First-principles data

Compound	Space group	System	Theory	Remark	Mean electron effective mass [electron masses]
wurtzite aluminum nitride	-	-2% uniaxial strain parallel to [0001]	DFT (PBEsol)	-	0.31
KS	P63/mmc	-	DFT (PBEsol)	-	0.61
MgZnSe2	Pmc21	-	DFT (LDA)	-	0.14
ZnCdGaAl₃O₈	R3m	ε_biax = +1.5% in the (0001) plane, all other strains zero	DFT (PBEsol)	-	0.28
SCl (sulfur monochloride)	Aea2	-	DFT (LDA)	doubtful: it relaxed to a cell whose proportions differ from the given one's by over 8%	1.28
GaS (gallium(II) sulfide)	R-3m	-	DFT (LDA)	-	0.47
InAl₃P₂As₂	Pmm2	-0.8% uniaxial strain parallel to [100]	DFT (r2SCAN)	-	0.30
Sn2Pt2S7Se	Cm	-1.5% uniaxial strain along [100]	r2SCAN+rVV10	-	0.49
Cs2BaSi4	Ima2	-	DFT (PBE)	-	1.05
MgV2O6	C2/m	-	GLLB-SC	doubtful	3.50
vacancy-ordered double perovskite cesium tellurium chloride	-	-	revPBE	-	0.67
ScPb₂BiO₆	Imm2	-	optB86b-vdW	-	0.65